Calculated properties

Calculations on ordered In$_{1.5}$Al$_{0.5}$NAs (Pm) with DFT (PBEsol) yield a density of states within about 0.4 eV of the Fermi energy of 0.125 states/eV per atom.
Calculations on Cd4HgZnTe6 (Cm) with HSEsol yield a calculated largest energy gap near the Fermi level of 1.156 eV and a calculated HOMO-LUMO gap of 1.156 eV.